orthorhombic Ti₁₂C₃ON₂ in Cmm2, No. 35; MACE-MPA-0 (machine-learned potential) (remark: doubtful: the cell and its end members may not have kept one structure); energy relative to the composition-weighted average of Ti₆C₂N and Ti₆O₂N in their P42/mnm forms -7.257 meV atom⁻¹
hexagonal Bi₂GaBa₆ in P-62m, No. 189; MS-PBEl; average DOS within approximately ±0.4 eV of the Fermi level 1.006 states/eV per atom
tetragonal Cu₂YSi₂ in I4/mmm, No. 139; HSE06; calculated energy band gap 0.00 eV
TiTa2Nb2 in C2/m, (100) surface, 6.7 Å film; LDA; calculated energy band gap 0.00 eV
monoclinic ThCaI₆ in C2/m, No. 12, 2D slab, layer count 1; HSE06+D3(BJ); E_vac − E_VBM 7.06 eV
hexagonal Ga₂Pd₃Ba in P6/mmm, No. 191, Zn dopant on a Pd site, 1 in every 18 substituted; r2SCAN; average DOS within approximately ±0.4 eV of the Fermi level 0.373 states/eV per atom
tetragonal InPd₇Ge₂ in I4/mmm, No. 139; OFR2; average DOS within approximately ±0.2 eV of the Fermi level 0.302 states/eV per atom
rhombohedral KO3I in R3m; MACE-MPA-0 (machine-learned potential); formation enthalpy -1.16 eV/atom [measured: KO3I (monoclinic): formation enthalpy -121.5 kcal/mol (298 K)]
hexagonal GaYIn in P-62m, No. 189; LDA; calculated energy band gap 0.00 eV
YScAuAg in P4mm; PBEsol; bulk modulus 93 GPa
tetragonal ZnBeS₂ in P-4m2, No. 115, P dopant on a S site, 1 in every 16 substituted; r2SCAN; cell spin magnetic moment 1 Bohr magnetons; largest atomic spin magnetic moment 0.291 Bohr magnetons
(11-20)-oriented rhombohedral PdY₂Se surface in R-3m, No. 166, t_film = 5.9 Å; TM (remark: doubtful: it includes the strain energy of another functional's geometry); E_surf 1.25 J m-2
Ti6VRh5 in Cmmm, (010) surface, 12.9 Å film; PBEsol; E_surf 2.08 J m-2
(1 0 1)-oriented tetragonal SnGaPt₄ surface in P4/mmm, No. 123, t_film = 6.8 Å; HSE06; calculated energy band gap 0.00 eV
TaZrC₂, film with its surfaces parallel to the (010) planes, about 9 Å thick, with aluminum in place of the outermost tantalum; PBEsol; E_vac − E_F 4.28 eV
Ni2CuSn4 in R-3m; HSE12s; calculated energy band gap 0.00 eV
A15 V3Ir in Pm-3n, Zr substituting for V, 1 in 24; r2SCAN; average DOS within approximately ±0.4 eV of the Fermi level 0.720 states/eV per atom
Ir2ZnGa in Cmmm; SevenNet-0 (machine-learned potential); atomic volume 14.2 A^3/atom
triclinic BiTe₂Br₄ in P-1, No. 2, 2D slab, layer count 1; HSE06+D3; calculated minimum direct band gap 1.606 eV
hexagonal NiPtCo₄ in P6/mmm, No. 191, neutral vacant Pt site, 36-atom supercell, elemental reference states; PET-OMat-S (machine-learned potential); energy of formation 1.88 eV
tetragonal ordered Si₀.₇₅Ge₀.₂₅S₂ in I-42m, No. 121; r2SCAN+D3(BJ); atomic volume 21.1 A^3/atom
tetragonal Ag₄Cu₅ in I4/mmm, No. 139; BEEF-vdW; average DOS within approximately ±0.4 eV of the Fermi level 0.273 states/eV per atom
rhombohedral InAl₃Ge₄O₁₄ in R-3m, No. 166; PBEsol (remark: doubtful: the cell and its end members may not have kept one structure); energy relative to the composition-weighted average of In₂Ge₂O₇ and Al₂Ge₂O₇ in their Fd-3m forms -0.664 meV atom⁻¹
tetragonal potassium tetrafluorobromate(III) in I4/mcm, No. 140, Na dopant on a K site, 1 in every 4 substituted; r2SCAN; cell length a 6.085 Å; c 10.82 Å; per-atom volume change ΔV/V_0 -4.796 %